{"compound": "the aqueous conversion of [In(C4H4NO2)(H2O)5]²⁺ (octahedral, singlet, ligand bound by 1 amide N) to [In(C4H4NO2)(H2O)6]²⁺ (pentagonal bipyramidal, singlet, ligand bound by 1 amide N)", "system": "balanced by liquid water; ligand, in any protonation state: succinimidate", "method": "ωB97M-V/SMD//B3LYP-D4 with 12 explicit outer waters and a learned potential's vibrations", "remark": "not checked against measurements; unsure by about 10 kJ/mol", "standard Gibbs energy change (ΔG°, 25 °C) [kJ mol⁻¹]": 32.0}
{"compound": "aqueous conversion of [Cr(HO2)3(H2O)3] (octahedral, quartet, ligand bound by 3 O, protonated at O ×3) to [Cr(HO2)3(H2O)2] (octahedral, quartet, ligand bound by 3 O and 1 OH, protonated at O ×2 and coordinated O)", "system": "balanced by liquid water; ligand, in any protonation state: peroxide", "method": "LC-ωPBE-D3(BJ)/SMD//B3LYP-D4 with no outer waters", "remark": "not checked against measurements", "standard Gibbs energy change (ΔG°, 25 °C) [kJ mol⁻¹]": 15.1}
{"compound": "aqueous conversion of [Mn(C2O4)(H2O)4] (octahedral, sextet, ligand bound by 2 carboxyl O) to [Mn(C2O4)(H2O)3] (trigonal bipyramidal, sextet, ligand bound by 2 carboxyl O)", "system": "balanced by liquid water; ligand, in any protonation state: oxalate", "method": "ωB97M-V/SMD//B3LYP-D4 with no outer waters", "remark": "not checked against measurements", "standard Gibbs energy change (ΔG°, 25 °C) [kJ mol⁻¹]": 13.1}
{"compound": "aqueous conversion of [Zn(C5H7O2)(OH)(H2O)3] (octahedral, singlet, ligand bound by 2 carbonyl O) to [Zn(C5H7O2)(OH)(H2O)] (tetrahedral, singlet, ligand bound by 2 carbonyl O)", "system": "balanced by liquid water; ligand, in any protonation state: acetylacetonate", "method": "ωB97M-V/SMD//B3LYP-D4 with 12 explicit outer waters and a learned potential's vibrations", "remark": "not checked against measurements; unsure by about 10 kJ/mol", "standard Gibbs energy change (ΔG°, 25 °C) [kJ mol⁻¹]": 20.0}
{"compound": "the aqueous conversion of [Al(C2H6O7P2)(H2O)5]⁺ (octahedral, singlet, ligand bound by 1 phosphoryl O, protonated at alcohol O and phosphoryl O ×2) to [Al(C2H6O7P2)(H2O)4]⁺ (octahedral, singlet, ligand bound by 2 phosphoryl O, protonated at alcohol O and phosphoryl O ×2)", "system": "balanced by liquid water; ligand, in any protonation state: 1-hydroxyethane-1,1-diphosphonate", "method": "ωB97M-V/SMD//B3LYP-D4 with 12 explicit outer waters and a learned potential's vibrations", "remark": "not checked against measurements; unsure by about 10 kJ/mol", "standard Gibbs energy change (ΔG°, 25 °C) [kJ mol⁻¹]": 9.0}
{"compound": "the aqueous conversion of [NbO(C4H4O6)(OH)2]⁻ (distorted octahedral, singlet, ligand bound by 1 alcohol OH and 2 carboxyl O, protonated at alcohol O and coordinated alcohol O) to [NbO(C4H3O6)(OH)(H2O)]⁻ (octahedral, singlet, ligand bound by 1 alcohol O and 2 carboxyl O, protonated at alcohol O)", "system": "balanced by liquid water; ligand, in any protonation state: L-tartrate", "method": "ωB97M-V/SMD//B3LYP-D4 with no outer waters", "remark": "not checked against measurements", "standard Gibbs energy change (ΔG°, 25 °C) [kJ mol⁻¹]": 8.8}
{"compound": "aqueous conversion of [Ge(C2H3O2)(OH)3(H2O)] (trigonal bipyramidal, singlet, ligand bound by 1 carboxyl O) to [Ge(C2H4O2)(OH)4] (trigonal bipyramidal, singlet, ligand bound by 1 carboxyl O, protonated at carboxyl O)", "system": "balanced by liquid water; ligand, in any protonation state: acetate", "method": "r²SCAN-D4/SMD//B3LYP-D4 with no outer waters", "remark": "not checked against measurements", "standard Gibbs energy change (ΔG°, 25 °C) [kJ mol⁻¹]": 0.8}
{"compound": "aqueous conversion of [NbOF4(H2O)]⁻ (distorted octahedral, singlet) to [NbOF4]⁻ (square pyramidal, singlet)", "system": "water in the balanced reaction taken as liquid", "method": "r²SCAN-D4/SMD//B3LYP-D4 with no outer waters", "remark": "not checked against measurements", "standard Gibbs energy change (ΔG°, 25 °C) [kJ mol⁻¹]": 9.9}
{"compound": "aqueous conversion of [Sn(OH)2(H2O)] (distorted trigonal pyramidal, singlet) to [Sn(OH)2] (bent, singlet)", "system": "water in the balanced reaction taken as liquid", "method": "r²SCAN-D4/SMD//B3LYP-D4 with no outer waters", "remark": "not checked against measurements", "standard Gibbs energy change (ΔG°, 25 °C) [kJ mol⁻¹]": 15.8}
{"compound": "aqueous conversion of [TiOCl2(H2O)3] (distorted octahedral, singlet) to [TiCl2(OH)2(H2O)2] (octahedral, singlet)", "system": "water in the balanced reaction taken as liquid", "method": "r²SCAN-D4/SMD//B3LYP-D4 with no outer waters", "remark": "not checked against measurements; a structure keeps a stray imaginary mode", "standard Gibbs energy change (ΔG°, 25 °C) [kJ mol⁻¹]": -11.1}
{"compound": "the aqueous conversion of [Zn(C5H7O2)(OH)(H2O)3] (octahedral, singlet, ligand bound by 2 carbonyl O) to [Zn(C5H7O2)(OH)(H2O)2] (trigonal bipyramidal, singlet, ligand bound by 2 carbonyl O)", "system": "balanced by liquid water; ligand, in any protonation state: acetylacetonate", "method": "ωB97M-V/SMD//B3LYP-D4 with no outer waters", "remark": "not checked against measurements", "standard Gibbs energy change (ΔG°, 25 °C) [kJ mol⁻¹]": -3.5}
{"compound": "aqueous conversion of [SbCl(OH)2] (trigonal pyramidal, singlet) to [SbCl(OH)2(H2O)] (seesaw, singlet)", "system": "water in the balanced reaction taken as liquid", "method": "ωB97M-V/SMD//B3LYP-D4 with no outer waters", "remark": "not checked against measurements", "standard Gibbs energy change (ΔG°, 25 °C) [kJ mol⁻¹]": 4.0}